Computed values

Tl₂SBr₃Cl₃ (Fmm2, no. 42) by LDA (remark: doubtful: the cell and its end members may not have kept one structure) => mixing energy relative to Tl₂SCl₆ and Tl₂SBr₆ in the Fm-3m structure 3.397 meV atom⁻¹